DFT results

compound & space group & system & theory & remark & core-level Bi 4f binding-energy shift (relative to Bi on Ge's site at charge +1) [eV] & initial-state part of the Bi 4f shift (relative to Bi on Ge's site at charge +1) [eV] & final-state (screening) part of the Bi 4f shift (relative to Bi on Ge's site at charge +1) [eV] \\
\hline
diamond-cubic Ge & Fd-3m & Bi on Ge's site next to Ga on Ge's site, at the measured lattice, charge 0, atom: Bi with 1 Ga at 2.68 Å and 3 Ge at 2.68 Å, part of the defect & r2SCAN ΔSCF & such values missed their lab check, which had only other elements; one k-point can split like atoms by about 0.3 eV; the frozen core may make Bi's shifts too large & -0.44 & -0.45 & 0.01 \\